- oxygen vacancy (V_O) close to the interface of SnO(001) with amorphous Al2O3, within SnO, 2.7 Å from interface no. 1: HSE06+D3(BJ) (remark: one site in one model; one charge is only metastable; includes a wider rearrangement of the stack; a lower state of another sort isn't counted; this method missed its lab check) transition level above valence band of SnO (+2/+1) 1.09 eV, transition level above valence band of SnO (+2/0) 1.01 eV